Calculated properties

1. tantalum disilicide (TaSi2) (space group No. 180), substitutional cadmium on the tantalum site (CdTa): DFT (r2SCAN) Bader charge of Cd 0.32 e, magnetic moment of Cd 0 μB, relaxation volume 6.7 Å³, shortest Cd-Si distance 2.67 Å, shortest Cd-Ta distance 3.24 Å